Calculated properties

- a-InGaZnO4 (cooling rate 270 K/ps), pristine structure: DFT-r2SCAN (remark: such values missed their lab check, which had only other elements; a learned potential made the glass) ensemble average of the mean ¹¹⁵In C_Q magnitude over 8 quenched structures 211 MHz, ¹¹⁵In ⟨abs(C_Q)⟩ (min over 8 quenched cells) 197 MHz, highest per-sample mean magnitude of the ¹¹⁵In nuclear quadrupole coupling constant C_Q across 8 quenched samples 227 MHz, scatter (1σ) of the mean size of the quadrupole coupling C_Q of ¹¹⁵In (over 8 quenched samples) 12 MHz
- amorphous In-Ga-Zn oxide (In:Ga:Zn = 3:1:2), 36 In atoms, defect-free, quenched sample 7: r2SCAN with semicore states (remark: such values missed their lab check, which had only other elements; a learned potential made the glass) average magnitude of the ¹¹⁵In quadrupole coupling constant C_Q over all In atoms 232 MHz, average magnitude of C_Q(¹¹⁵In) for the 13 In atoms bonded to 5 O 238 MHz, average magnitude of C_Q(¹¹⁵In) for the 22 In atoms bonded to 6 O 226 MHz